First-principles data

PBEsol on HSE06 geometries gives the N–B complex (N_O–B_Mg) in MgO (charge -1, spin 1/2, about Cs symmetry, nucleus: Mg with 5 O at 2.02 to 2.15 Å, 1 N at 2.09 Å and 1 B at 2.38 Å, 2.38 Å from the atom with the most spin) (remark: this charge is never the stable one; the isotropic part lacks core polarization) an isotropic hyperfine constant a(²⁵Mg) of -8.97 MHz and an anisotropic ²⁵Mg hyperfine coupling constant b (A∥ = a + 2b) of -0.14 MHz.